Computed values

When HgIn2S4 (I-4) is calculated with r²SCAN+rVV10, the D_calc is 5.21 g/cm³, the decomposition energy ΔEd (compound minus competing phases) is 57 meV atom⁻¹ and the crystal binding energy relative to isolated atoms is 3.22 eV per atom. In experiments on HgIn2S4 (spinel, Fd-3m), the density is 5.79 g/cm³.
When Sc2Hf3GaSb3 (P6_3/mcm) is calculated with r²SCAN+rVV10, the D_calc is 9.56 g/cm³, the decomposition energy ΔEd (compound minus competing phases) is 103 meV atom⁻¹, the crystal binding energy relative to isolated atoms is 5.19 eV per atom and the DOS at the Fermi level is 0.35 per eV per atom.